| Crystal | Space group | System | Theory | Remark | Result | experiment |
|---|---|---|---|---|---|---|
| Cu2GaBSe4 | I-4 | - | PBEsol | doubtful | mean electronic relative permittivity 10.64; long-wavelength refractive index (mean over directions) 3.262 | - |
| CuZn2AlTe4 | I-42m | - | EV93 | - | mean electronic relative permittivity 8.399; long-wavelength refractive index (mean over directions) 2.898 | - |
| RbKTl2S2 | Pm | - | r2SCAN+D3(BJ) | - | mean electronic relative permittivity 5.158; long-wavelength refractive index (mean over directions) 2.271 | - |
| BaCaO2 | No. 194 | - | AM05 | - | mean electronic relative permittivity 4.335; long-wavelength refractive index (mean over directions) 2.082; birefringence (extraordinary less ordinary index) 0.011 | - |
| Mg2Zn4S5Te | No. 143 | - | r²SCAN | - | mean electronic relative permittivity 5.187; long-wavelength refractive index (mean over directions) 2.277; birefringence (extraordinary less ordinary index) -0.008 | - |
| CsNaSeF6 | P312 | - | r2SCAN+D3(BJ)-ATM | - | mean electronic relative permittivity 2.081; long-wavelength refractive index (mean over directions) 1.443; birefringence (extraordinary less ordinary index) -0.004 | - |
| Pb2MgSSe2 | Imm2 | +0.75% uniaxial strain along [100] | PBEsol | doubtful | mean electronic relative permittivity 13.70; long-wavelength refractive index (mean over directions) 3.702 | - |
| Be2Cd3Se2Te3 | Imm2 | at 2 GPa | r2SCAN+D4 | - | mean electronic relative permittivity 6.969; long-wavelength refractive index (mean over directions) 2.640 | - |
| chalcopyrite ZnGeP2 | - | - | HLE16 | - | mean electronic relative permittivity 9.016; long-wavelength refractive index (mean over directions) 3.003 | electronic permittivity = 10.07 (chalcopyrite), refractive index = 3.1 (chalcopyrite, mid-infrared) |
| CsRbCa2Sb2 | P4mm | - | LDA | - | mean electronic relative permittivity 6.464; long-wavelength refractive index (mean over directions) 2.542; birefringence (extraordinary less ordinary index) -0.101 | - |
| HfO2 | Pca21 | - | PBEsol | - | mean electronic relative permittivity 5.131; long-wavelength refractive index (mean over directions) 2.265 | HfO2 (phase not stated): electronic permittivity = 4 (from refractive index squared), refractive index = 1.95 (infrared) |
| KTlSeS | Ima2 | +0.75% uniaxial strain along [010] | PBEsol | doubtful | mean electronic relative permittivity 6.928; long-wavelength refractive index (mean over directions) 2.632 | - |
| Cs4HgP2 | No. 166 | - | GAM | doubtful | mean electronic relative permittivity 5.166; long-wavelength refractive index (mean over directions) 2.273 | - |
| BaIBr | No. 62 | - | r2SCAN+D3(BJ) | - | mean electronic relative permittivity 3.788; long-wavelength refractive index (mean over directions) 1.946 | - |
| InAl5N6 | No. 157 | - | PBEsol | - | mean electronic relative permittivity 5.037; long-wavelength refractive index (mean over directions) 2.244; birefringence (extraordinary less ordinary index) 0.050 | - |
| LaAu2InO4 | No. 164 | - | PBEsol | doubtful | mean electronic relative permittivity 6.116; long-wavelength refractive index (mean over directions) 2.473 | - |
| ZnCdS2 | No. 115 | - | r2SCAN+D4 | - | mean electronic relative permittivity 5.497; long-wavelength refractive index (mean over directions) 2.345 | - |
| K3Sc3Te5Se | Cm | - | r2SCAN+D3(BJ)-ATM | - | mean electronic relative permittivity 6.839; long-wavelength refractive index (mean over directions) 2.615 | - |
| Ba2AlIn3Se4Te4 | No. 6 | - | r²SCAN | - | mean electronic relative permittivity 6.080; long-wavelength refractive index (mean over directions) 2.466 | - |
| KNaZn2Sb2 | No. 164 | - | PBEsol | doubtful | mean electronic relative permittivity 14.63; mean lattice thermal conductivity at 300 K 1.740 W/(m K); lattice thermal conductivity across the c axis at 300 K 2.431 W/(m K); lattice thermal conductivity along the c axis at 300 K 0.358 W/(m K); mean lattice thermal conductivity at 300 K with a single isotope of each element 1.755 W/(m K); long-wavelength refractive index (mean over directions) 3.825 | - |
| KN3 | No. 166 | - | r²SCAN | - | mean electronic relative permittivity 2.141; long-wavelength refractive index (mean over directions) 1.463; birefringence (extraordinary less ordinary index) 0.358 | KN3 (I4/mcm): electronic permittivity = 2.3, size of the birefringence = 0.14 (at 589 nm, approximate value) |
| Li2HgSiTe4 | No. 121 | - | PBEsol | doubtful | mean electronic relative permittivity 8.950; long-wavelength refractive index (mean over directions) 2.992 | - |
| Be3SO2 | Cmc21 | - | PBEsol | - | mean electronic relative permittivity 4.389; long-wavelength refractive index (mean over directions) 2.095 | - |
| CsAsS2 | No. 8 | - | PBEsol | - | mean electronic relative permittivity 10.19; long-wavelength refractive index (mean over directions) 3.192 | - |